| crystal | symmetry | system | functional | remark | result |
|---|---|---|---|---|---|
| Sc6Ir3RhCu2 | Cm | - | SOGGA | - | density of electronic states g(E) within roughly 0.4 eV on either side of the Fermi level 0.552 states/eV per atom |
| monoclinic Pt4S3Se5 | Pm | isolated sheet, 2 layers | r²SCAN-L | doubtful | EA 4.49 eV |